Simulation summary

Within r²SCAN on HSE06 geometries, Pd on Zr's site in monoclinic ZrO2 [P21/c] (charge -1, spin 1/2, about C1 symmetry, nucleus: Zr with 7 O at 2.00 to 2.32 Å, 3.94 Å from the atom with the most spin) is found to have a spin density integrated over the atom's Voronoi cell of 0.012 electrons.